formula  space group  case  method  remark  result
ZrSi₂O₆  C2/m  -  MACE-MPA-0 (machine-learned potential)  without LO-TO splitting  highest optical phonon frequency at Γ 877 cm^-1
AlLaB₂O₆  R3̄  -  TM  -  direction-averaged hole mass mh (harmonic mean) 2.447 m₀
hexagonal tungsten carbide  -  (112̄0) in-plane biaxial strain of +1.5%  LDA (VWN)  -  density of states within about 0.2 eV of the Fermi energy 0.147 states/eV per atom
CaAu5Zn  I-4m2  -  GGA-PBEsol  doubtful  density of states within about 0.2 eV of the Fermi energy 0.399 states/eV per atom
Ga₂In₂PSb₃  R3m  -  GGA-PBEsol  -  density of states within about 0.2 eV of the Fermi energy 0.036 states/eV per atom; Hill shear modulus 26.91 GPa; Hill-averaged Young's modulus 68.78 GPa; elastic stiffness c11 91.29 GPa; elastic stiffness c12 33.62 GPa; elastic stiffness c13 27.87 GPa
Zn₂AgZr  Fm3̄m  -  HSE06 hybrid DFT  -  incompressibility 105 GPa
NbZnLaCaO₆  P1  -  GGA-PBEsol  -  min. optical phonon freq. at Γ (imag. as negative) 42.04 cm^-1; direction-averaged optical dielectric constant 5.171; direction-averaged n(0) 2.274
Zn₂Ni₃CoSc₆  I4mm  (001) in-plane biaxial strain of +0.8%  r²SCAN+rVV10  -  V/N 16.4 Å³/atom